Calculated properties

formula  symmetry  case  functional  remark  result  experimental value
In$_3$Sn  Pm$\bar{3}$m, cubic  (111)-oriented surface, 8.1-Å-thick slab  HISS  -  theoretical band gap 0.0 eV  bulk In3Sn (I4/mmm): band gap = 0 eV (a metal, no gap)
Mg$_{12}$AuIn$_3$  P4/mmm, tetragonal  $\mathrm{Cd_{In}}$ (site 1 of 2), 1 out of 6  r2SCAN+SOC  doubtful  density of states within about 0.4 eV of the Fermi energy 0.404 states/eV per atom  -